Crystal, Space group, Case, Theory, Remark, Result
Zn4SSe2Te, I-42m, -2% uniaxial strain along [001], r²SCAN+rVV10+SOC, -, atomic volume 22.8 Å^3/atom
CoGe2, Fm-3m, -, DFT (r2SCAN), -, ΔH_f -0.02 eV atom⁻¹
tantalum niobium vanadium carbide TaNb4VC3, "P3m1, No. 156", -, PET-OMat-S (machine-learned potential), -, atomic volume 13.7 Å^3/atom
γ''-Ni3Nb, "I4/mmm, No. 139", -, DFT (r2SCAN), without LO-TO splitting, highest phonon wavenumber at q = 0 (without LO–TO splitting) 243 cm⁻¹
Cd2SiO4, "I-42m, No. 121", -, DFT (r2SCAN), without LO-TO splitting, highest phonon wavenumber at q = 0 (without LO–TO splitting) 905 cm⁻¹
In2Rb2SiGe3O12, "P1, No. 1", -, DFT (LDA), -, conduction-band effective mass 0.34 m0
intermetallic PtAg3, "Pm-3m, No. 221", pressurized to 2 GPa, EAM (force field), -, lowest zone-center optical phonon frequency (negative if imaginary) 108.4 cm⁻¹
intermetallic Mn2AlPb, "I4mm, No. 107", -, OFR2, -, atomic volume 15.7 Å^3/atom